Calculated properties

According to DFT (r2SCAN), Co6NiSi7 [C2/m] has a density of states within about 0.4 eV of the Fermi level of 0.379 states/eV per atom, a spin polarisation near the Fermi level of -34.60 % and a largest spin moment on one atom of 0.914 μB.
At the r2SCAN+D3(BJ)-ATM level, Ta2PtAl3 [R-3m] shows a density of states within about 0.4 eV of the Fermi level of 0.436 states/eV per atom.
According to r2SCAN+SOC, a neutral Ga vacancy in Ir2ZnGa [Fm-3m] (32 atoms/cell) (remark: doubtful) has a density of states within about 0.4 eV of the Fermi level of 0.450 states/eV per atom.
According to DFT (r2SCAN), EuPO4 [P21/c] has a density of states within about 0.4 eV of the Fermi level of 0.309 states/eV per atom, a spin polarisation near the Fermi level of 85.30 % and a largest spin moment on one atom of 6.063 μB.
According to r2SCAN+D3(BJ)-ATM, NbW4Mo [C2/m] has a density of states within about 0.4 eV of the Fermi level of 0.417 states/eV per atom.
At the hybrid DFT (HSE06) level, a neutral B vacancy in Zr2BTe [P6_3/mmc] (32 atoms/cell) shows a density of states within about 0.4 eV of the Fermi level of 0.339 states/eV per atom.
At the DFT (r2SCAN) level, a Ga dopant on an Al site in Ba2ZnAl [R3m] (1 of 7 replaced) shows a density of states within about 0.4 eV of the Fermi level of 0.965 states/eV per atom.
According to PBEsol+SOC, a neutral Si-on-Ir antisite defect in UIrSi3 [I4mm] (25 atoms/cell) (remark: doubtful) has a density of states within about 0.4 eV of the Fermi level of 1.203 states/eV per atom, a net spin moment of the cell of 6.981 μB, a largest spin moment on one atom of 1.421 μB and a largest orbital moment on one atom, in size of 1.609 μB.
According to hybrid DFT (HSE06), a Se dopant on a Te site in Ni5InTe [P4/mmm] (1 of 4 replaced) has a density of states within about 0.4 eV of the Fermi level of 0.381 states/eV per atom.
At the vdW-DF-C09 level, a neutral vanadium vacancy in V2Mo2Al3 [R-3m] (28 atoms/cell) shows a density of states within about 0.4 eV of the Fermi level of 0.614 states/eV per atom.
At the DFT-LDA level, Au2Ag4In3Sn [Amm2] shows a density of states within about 0.4 eV of the Fermi level of 0.300 states/eV per atom.
At the HISS level, a neutral Ba vacancy in BaPtIn5 [P4/mmm] (28 atoms/cell) shows a density of states within about 0.4 eV of the Fermi level of 0.328 states/eV per atom.